Computed values

Calculations on O vacancy with added N near the amorphous ZrO₂/amorphous SiO₂ interface (1.2 angstroms inside the ZrO₂ (amorphous) from interface 1) with DFT-HSE06 (remark: one site in one model; the defect moves or rebonds away from this site) yield an integrated spin density in charge state +4 of 1 Bohr magnetons, a nearest-neighbor distance of the N atom, to O, charge state +4 of 1.316 Å, an IAO charge of the N atom, charge state +4 of 0.07 e and a largest local magnetic moment by Hirshfeld analysis, on N, charge state +4 of 0.53 Bohr magnetons. With rev-vdW-DF2, we obtain for the surface reaction HCOOH(ads) → HCO(ads) + OH(ads) on C₂H₅-covered Ru(101̄5) (5.9 C₂H₅ per nm²) (supercell area of 1.35 nm²) (remark: this method missed its lab check on clean surfaces' barriers; the layer rearranges into a higher form than its reference, and a lower one may exist; the layer rearranges into a lower form than its reference; the layer has a lower arrangement that the search missed; the barrier may be too high, as the path starts above the reactants' lowest state; the search may have missed a lower arrangement of the layer) a reverse activation barrier from the separately adsorbed products of 1.39 eV. With DFT-r2SCAN, we obtain for Cl trapped at a vacancy of Al in hexagonal AlTa₂C [P6₃/mmc, #194] (Cl coordinated by 3 Ta) (remark: not checked against measurements) a binding energy of interstitial chlorine to the vacancy excluding ZPE (positive for attraction) of 2.34 eV and a vacancy trapping energy of interstitial chlorine with zero-point correction (positive when trapping is favorable) of 2.34 eV. Calculations on interstitial molybdenum in cubic AlGa₃P₄ [P4̄3m, #215] (ordered alloy) with r²SCAN with HSE06 band edges (remark: a lower state may be missing) yield a zero-phonon line (ZPL) for electron capture at q = +1 of 1.25 eV, a Franck-Condon shift d_FC for capture of an electron by a center of charge +1 of 0.14 eV, a mean phonon energy E_ph for capture of an electron by the +1 charge state of 34 meV, a S (Huang–Rhys, lower bound) for e⁻ capture at q = +1 of 4.0, a classical barrier height E_b for radiationless electron capture at defect charge +1 of 2.28 eV and a luminescence band width at 300 K for capture of an electron by the defect with charge +1 of 0.21 eV. With binary-encounter-Bethe (BEB) theory on G0W0 levels//ωB97X-D3(BJ), we obtain for gaseous ZrI4 (name: zirconium tetraiodide) (remark: not checked against measurements) a total EI cross section (70 eV) of 26.0 Å², a total EI cross section (100 eV) of 23.7 Å², a total EI cross section (200 eV) of 17.1 Å², a total EI cross section (500 eV) of 9.40 Å² and a total EI cross section (1000 eV) of 5.54 Å². Calculations on a tantalum atom occupying an aluminum lattice site in alpha-aluminum oxide [R3̄c, #167] (charge -1, spin 3/2, about C3 symmetry, nucleus: Al with 6 O at 1.79 to 2.01 Å, 3.24 Å from the atom with the most spin, mean of 3 alike) with DFT-HSE06 (remark: the isotropic part lacks core polarization) yield a ²⁷Al isotropic hyperfine coupling constant of 4.65 MHz and an axial part b of the aluminum-27 hyperfine interaction (A∥ = A_iso + 2b) of 0.46 MHz. With r²SCAN with HSE06 band edges, we obtain for a palladium atom occupying a dysprosium lattice site in bixbyite dysprosia (Wyckoff 8a site, 6-fold coordinated by O, mean neighbour distance 2.28 Å) (remark: such peaks were too low in GaN) an emission peak energy for radiative electron capture in charge state 0 of 1.47 eV. Calculations on Sr on La's site next to interstitial H in hexagonal La2O3 [P-3m1] (charge -1, spin 1/2, about Cs symmetry, nucleus: O with 3 La at 2.32 to 2.34 Å, 1 H at 2.47 Å and 1 Sr at 2.58 Å, 2.47 Å from the atom with the most spin) with DFT-HSE06 (remark: this charge is never the stable one) yield a p-projected spin magnetization within the atom's PAW sphere of 0.052 electrons.